With AM05, we obtain for monoclinic YCuAl₂ (C2/m, monoclinic) an electronic DOS in a window of about ±0.4 eV centered on the Fermi energy of 0.533 states/eV per atom. With DFT (r2SCAN), we obtain for Zr replacing Nb (6-fold site) in tetragonal Nb₃Si₂ (P4/mbm, tetragonal) (1 out of 18) an electronic DOS in a window of about ±0.4 eV centered on the Fermi energy of 0.526 states/eV per atom. Calculations on a neutral Mo-on-Nb antisite in MoNbAs3 (C2/m) (30-atom cell) with hybrid DFT (HSE06) yield an electronic DOS in a window of about ±0.4 eV centered on the Fermi energy of 0.357 states/eV per atom. With HISS, we obtain for neutral Ru on the Ti site (site 3 of 3) in tetragonal Ti₃Ta₂NbRu₆ (P4mm, tetragonal) (supercell of 24 atoms) an electronic DOS in a window of about ±0.4 eV centered on the Fermi energy of 0.440 states/eV per atom. Calculations on a neutral missing Ge atom in hexagonal Ti₃Ta₂Ge₃ (P6₃/mcm, hexagonal) (supercell of 32 atoms) with mBEEF yield an electronic DOS in a window of about ±0.4 eV centered on the Fermi energy of 0.677 states/eV per atom. With hybrid DFT (HSE06), we obtain for S replacing Se in trigonal Y₃Sb₂Se (P3̄m1, trigonal) (1 out of 4) an electronic DOS in a window of about ±0.4 eV centered on the Fermi energy of 0.254 states/eV per atom. Calculations on Zn substituting for Al in MoRuAl (I4mm) (1 in 9) with DFT-PBEsol yield an electronic DOS in a window of about ±0.4 eV centered on the Fermi energy of 0.526 states/eV per atom. Calculations on a neutral missing Ta atom (next to 5 Al, 7 Cu, 3 Ta and 1 W) in monoclinic Ta₃WCu₄Al₄ (Cm, monoclinic) (supercell of 36 atoms) with OFR2 yield an electronic DOS in a window of about ±0.4 eV centered on the Fermi energy of 0.470 states/eV per atom. Calculations on a neutral Nb vacancy (next to 5 Cu and 4 Nb) in Nb3Cu (P4/nmm) (32-atom cell) with vdW-DF2 yield an electronic DOS in a window of about ±0.4 eV centered on the Fermi energy of 0.978 states/eV per atom. Calculations on Cu replacing Ni in hexagonal VNiP (P6̄2m, hexagonal) (1 out of 9) with DFT (r2SCAN) (remark: doubtful: the average over energy may be far from the value at the Fermi level itself, and can even change the other way) yield an electronic DOS in a window of about ±0.4 eV centered on the Fermi energy of 0.855 states/eV per atom. With HSE12s, we obtain for Ga replacing Pt (8-fold site) in monoclinic Ca₂Pt₆Pd₂P (Cm, monoclinic) (1 out of 18) an electronic DOS in a window of about ±0.4 eV centered on the Fermi energy of 0.333 states/eV per atom. Calculations on N replacing O in tetragonal CaCuO₂ (P4/mmm, tetragonal) (1 out of 16) with DFT (r2SCAN) yield an electronic DOS in a window of about ±0.4 eV centered on the Fermi energy of 0.303 states/eV per atom. With DFT (LDA), we obtain for neutral Ca on the Sb site (3-fold site) in monoclinic CaSb₃ (C2/m, monoclinic) (supercell of 32 atoms) an electronic DOS in a window of about ±0.4 eV centered on the Fermi energy of 0.294 states/eV per atom. Calculations on monoclinic MoCrAs₂P₂ (Cm, monoclinic) with DFT (LDA) yield an electronic DOS in a window of about ±0.4 eV centered on the Fermi energy of 0.425 states/eV per atom. With HSE12s, we obtain for a neutral native La interstitial in tetragonal LaPt₃Sn (P4mm, tetragonal) (supercell of 30 atoms) an electronic DOS in a window of about ±0.4 eV centered on the Fermi energy of 0.390 states/eV per atom. Calculations on Sn replacing Te (next to 1 Ti and 2 Zr) in monoclinic ordered Zr₀.₅Ti₀.₅Te₂ (P2/m, monoclinic) (1 out of 16) with HSE06+D3(BJ) yield an electronic DOS in a window of about ±0.4 eV centered on the Fermi energy of 0.392 states/eV per atom.